Crystal & Space group & Functional & Directional harmonic mean hole mass ⟨1/mh*⟩⁻¹ [mₑ] \\
\hline
ordered AlP0.5As0.5 & I-42d & rSCAN & 0.315 \\